DFT results

Sc2ZrPdPt2 (C2/c), -1% biaxial strain in the (001) plane
functional: DFT (r2SCAN)
cell volume per atom: 18.5 Å³ per atom

ordered Si0.5Ge0.5 (Pmma)
functional: Tersoff (force field)
cell volume per atom: 21.3 Å³ per atom